[r2SCAN] Zn3LaP3 (P6_3/mmc, no. 194): mean atoms-in-molecules (AIM) basin volume for La = 20.9 Å^3, mean atoms-in-molecules (AIM) basin volume for Zn = 14.8 Å^3, mean atoms-in-molecules (AIM) basin volume for P = 26.0 Å^3
[r²SCAN+rVV10] C14H10Co2O10 (P-1): mean atoms-in-molecules (AIM) basin volume for Co = 10.4 Å^3, mean atoms-in-molecules (AIM) basin volume for H = 6.4 Å^3, mean atoms-in-molecules (AIM) basin volume for C = 9.1 Å^3, mean atoms-in-molecules (AIM) basin volume for O = 18.4 Å^3
[r2SCAN] MgRuBi (I4/mmm): mean atoms-in-molecules (AIM) basin volume for Mg = 6.3 Å^3, mean atoms-in-molecules (AIM) basin volume for Ru = 22.2 Å^3, mean atoms-in-molecules (AIM) basin volume for Bi = 33.5 Å^3
[r2SCAN] Ra3ZnGe2O8 (P-3m1): mean atoms-in-molecules (AIM) basin volume for Ra = 26.1 Å^3, mean atoms-in-molecules (AIM) basin volume for Zn = 9.2 Å^3, mean atoms-in-molecules (AIM) basin volume for Ge = 7.8 Å^3, mean atoms-in-molecules (AIM) basin volume for O = 14.9 Å^3
[r²SCAN+U] V2FeRaNa2O8 (C2/m, no. 12): mean atoms-in-molecules (AIM) basin volume for Na = 9.3 Å^3, mean atoms-in-molecules (AIM) basin volume for Ra = 26.2 Å^3, mean atoms-in-molecules (AIM) basin volume for Fe = 9.1 Å^3, mean atoms-in-molecules (AIM) basin volume for V = 7.4 Å^3, mean atoms-in-molecules (AIM) basin volume for O = 16.0 Å^3
[r²SCAN+U] MgCuO2 (I4_1/amd, no. 141): mean atoms-in-molecules (AIM) basin volume for Cu = 9.4 Å^3, mean atoms-in-molecules (AIM) basin volume for Mg = 4.5 Å^3, mean atoms-in-molecules (AIM) basin volume for O = 12.4 Å^3
[r2SCAN] AlZn2AuBa (I4mm, no. 107): mean atoms-in-molecules (AIM) basin volume for Ba = 25.9 Å^3, mean atoms-in-molecules (AIM) basin volume for Au = 30.4 Å^3, mean atoms-in-molecules (AIM) basin volume for Zn = 20.2 Å^3, mean atoms-in-molecules (AIM) basin volume for Al = 16.3 Å^3
[r²SCAN+rVV10] BaTiSe3 (barium titanium selenide) (C222_1, no. 20): mean atoms-in-molecules (AIM) basin volume for Ba = 27.4 Å^3, mean atoms-in-molecules (AIM) basin volume for Ti = 9.6 Å^3, mean atoms-in-molecules (AIM) basin volume for Se = 30.7 Å^3
[r2SCAN] CaRhP (I41md): mean atoms-in-molecules (AIM) basin volume for Ca = 13.0 Å^3, mean atoms-in-molecules (AIM) basin volume for Rh = 22.5 Å^3, mean atoms-in-molecules (AIM) basin volume for P = 21.6 Å^3
[r2SCAN] GaHg2CuS4 (I-4, no. 82): mean atoms-in-molecules (AIM) basin volume for Cu = 14.0 Å^3, mean atoms-in-molecules (AIM) basin volume for Hg = 24.4 Å^3, mean atoms-in-molecules (AIM) basin volume for Ga = 12.8 Å^3, mean atoms-in-molecules (AIM) basin volume for S = 25.1 Å^3
[r2SCAN] GaCa2 (P-62m, no. 189): mean atoms-in-molecules (AIM) basin volume for Ca = 17.7 Å^3, mean atoms-in-molecules (AIM) basin volume for Ga = 54.0 Å^3
[r2SCAN] SnAu6Ag5 (Immm, no. 71): mean atoms-in-molecules (AIM) basin volume for Ag = 16.0 Å^3, mean atoms-in-molecules (AIM) basin volume for Au = 19.5 Å^3, mean atoms-in-molecules (AIM) basin volume for Sn = 17.4 Å^3
[r2SCAN] Ir3Ta2Mg (P4/mmm, no. 123): mean atoms-in-molecules (AIM) basin volume for Mg = 5.0 Å^3, mean atoms-in-molecules (AIM) basin volume for Ta = 12.3 Å^3, mean atoms-in-molecules (AIM) basin volume for Ir = 21.4 Å^3
[r2SCAN] Ca3Ni4Sn4 (I-43m): mean atoms-in-molecules (AIM) basin volume for Ca = 15.0 Å^3, mean atoms-in-molecules (AIM) basin volume for Ni = 16.1 Å^3, mean atoms-in-molecules (AIM) basin volume for Sn = 30.2 Å^3
[r2SCAN] NaAgBe2F6 (C2/c): mean atoms-in-molecules (AIM) basin volume for Na = 7.6 Å^3, mean atoms-in-molecules (AIM) basin volume for Ag = 19.1 Å^3, mean atoms-in-molecules (AIM) basin volume for Be = 1.3 Å^3, mean atoms-in-molecules (AIM) basin volume for F = 14.5 Å^3
[r2SCAN] Zn13Al3 (Amm2): mean atoms-in-molecules (AIM) basin volume for Zn = 15.1 Å^3, mean atoms-in-molecules (AIM) basin volume for Al = 13.4 Å^3
[r2SCAN] Rh2Hf3C2 (I4/mmm, no. 139): mean atoms-in-molecules (AIM) basin volume for Hf = 11.8 Å^3, mean atoms-in-molecules (AIM) basin volume for Rh = 19.6 Å^3, mean atoms-in-molecules (AIM) basin volume for C = 12.2 Å^3
[r2SCAN] IrSr (Cmcm, no. 63): mean atoms-in-molecules (AIM) basin volume for Sr = 21.2 Å^3, mean atoms-in-molecules (AIM) basin volume for Ir = 34.7 Å^3
[r2SCAN] MnNi2Pt3 (Cmmm): mean atoms-in-molecules (AIM) basin volume for Mn = 9.8 Å^3, mean atoms-in-molecules (AIM) basin volume for Ni = 10.2 Å^3, mean atoms-in-molecules (AIM) basin volume for Pt = 17.3 Å^3
[r2SCAN] Rh2Sr2As2N (C2/m, no. 12): mean atoms-in-molecules (AIM) basin volume for Sr = 18.4 Å^3, mean atoms-in-molecules (AIM) basin volume for Rh = 18.8 Å^3, mean atoms-in-molecules (AIM) basin volume for As = 25.6 Å^3, mean atoms-in-molecules (AIM) basin volume for N = 13.7 Å^3
[r2SCAN] GaIr5Zr2 (Pbam, no. 55): mean atoms-in-molecules (AIM) basin volume for Zr = 11.1 Å^3, mean atoms-in-molecules (AIM) basin volume for Ir = 18.1 Å^3, mean atoms-in-molecules (AIM) basin volume for Ga = 11.8 Å^3
[r²SCAN+U] Ce5Zr2O12 (C2/m): mean atoms-in-molecules (AIM) basin volume for Ce = 17.8 Å^3, mean atoms-in-molecules (AIM) basin volume for Zr = 9.8 Å^3, mean atoms-in-molecules (AIM) basin volume for O = 15.1 Å^3
[r2SCAN] Zn2AuCu3 (C2/c, no. 15): mean atoms-in-molecules (AIM) basin volume for Cu = 12.2 Å^3, mean atoms-in-molecules (AIM) basin volume for Au = 19.6 Å^3, mean atoms-in-molecules (AIM) basin volume for Zn = 12.2 Å^3
[r2SCAN] Mo2V (Cmcm, no. 63): mean atoms-in-molecules (AIM) basin volume for V = 10.8 Å^3, mean atoms-in-molecules (AIM) basin volume for Mo = 16.7 Å^3